Simulation summary

compound & system & theory & remark & result \\
\hline
decomposition of chemisorbed or physisorbed CHOH to surface-bound HCO and H on Si/Ti-terminated Ti5Si3(0001) & - & r2SCAN+rVV10//rev-vdW-DF2 & the same calculation in rev-vdW-DF2 missed its lab check; run without spin, with rev-vdW-DF2's change with spin added; the program warned about an electronic state & activation energy (E_a) relative to the adsorbed reactant state 0.68 eV \\
Al(CH3)F2(a) → AlF2(a) + CH3(a), RuAl(110), Al/Ru termination & - & rev-vdW-DF2 & this method missed its lab check & activation energy (E_a) relative to the adsorbed reactant state 0.01 eV; apparent activation barrier, referenced to the gas-phase reactant -1.69 eV \\
reaction chd* → cyclo[CH2CHCHCHCHCH]* + H* on Ru(0001) precovered with 4.9 C2H5 per nm² & 1.02 nm² cell, chd: 1,3-cyclohexadiene & rev-vdW-DF2 & this method missed its lab check on clean surfaces' barriers; the layer has a lower arrangement that the search missed; the layer rearranges into a higher form than its reference, and a lower one may exist; the search may have missed a lower arrangement of the layer & activation energy (E_a) relative to the adsorbed reactant state 0.26 eV; change in apparent activation energy relative to the clean surface, both measured from the gas phase 1.92 eV \\
surface reaction CH3CHCH2N(CH3)CH3_ads → CH3N(CH3)CH2CHCH2_ads + H_ads on NiSi(010) terminated by both Ni and Si atoms (axis convention b < a < c) & - & optB88-vdW//rev-vdW-DF2 & the same calculation in rev-vdW-DF2 missed its lab check & activation energy (E_a) relative to the adsorbed reactant state 1.59 eV \\
decomposition of *CH3OH to *CH3 and *OH on CO-modified Ir(111) (CO coverage 3.9 nm⁻²) & 1.03 nm² cell & RPBE//rev-vdW-DF2 & the reactant is unbound in this method, so this means little & activation energy (E_a) relative to the adsorbed reactant state 2.15 eV \\
decomposition of chemisorbed or physisorbed CH2CCH to surface-bound CHCCH and H on N/Ti-terminated TiN(100) & - & optB88-vdW//rev-vdW-DF2 & the same calculation in rev-vdW-DF2 missed its lab check & activation energy (E_a) relative to the adsorbed reactant state 1.97 eV \\
SiHCl(ads) → SiCl(ads) + H(ads) on C54-TiSi2(131) (Si/Ti termination, a < b < c) & - & rev-vdW-DF2 & this method missed its lab check; further bonds break past the saddle & activation energy (E_a) relative to the adsorbed reactant state 0.37 eV \\
the reaction N(CH3)3* → CH3N(CH2)CH3* + H* on Al/Cu-terminated θ-CuAl2(101) & - & rev-vdW-DF2 & this method missed its lab check & activation energy (E_a) relative to the adsorbed reactant state 1.56 eV; apparent activation barrier, referenced to the gas-phase reactant 0.52 eV \\
SiH4* → SiH3* + H* on tetragonal WSi2(112), Si-terminated, 4.8 CH3 nm⁻² precoverage & 1.24 nm² cell & optB88-vdW//rev-vdW-DF2 & the same calculation in rev-vdW-DF2 missed its lab check on clean surfaces' barriers; the saddle is mainly another motion than the bond's breaking & activation energy (E_a) relative to the adsorbed reactant state 0.81 eV; reverse E_a relative to isolated adsorbed products 0.95 eV; apparent activation barrier, referenced to the gas-phase reactant 0.57 eV \\
cleavage of NH2* into NH* and H* on Al/Cu-terminated η2-CuAl(001) (setting with b shortest and a longest) & - & optB88-vdW//rev-vdW-DF2 & the same calculation in rev-vdW-DF2 missed its lab check & activation energy (E_a) relative to the adsorbed reactant state 1.53 eV \\
the reaction CH3* → CH2* + H* on Si-terminated NiSi2(111) precovered with 3.5 CH3 per nm² & 1.15 nm² cell & rev-vdW-DF2 & this method missed its lab check on clean surfaces' barriers & activation energy (E_a) relative to the adsorbed reactant state 1.65 eV; reverse E_a relative to isolated adsorbed products 0.78 eV; change in apparent activation energy relative to the clean surface, both measured from the gas phase -0.04 eV \\
dissociation of adsorbed AlClF into AlF* and Cl* on Al-terminated NiAl(100) & - & optB88-vdW//rev-vdW-DF2 & the same calculation in rev-vdW-DF2 missed its lab check & activation energy (E_a) relative to the adsorbed reactant state 0.23 eV \\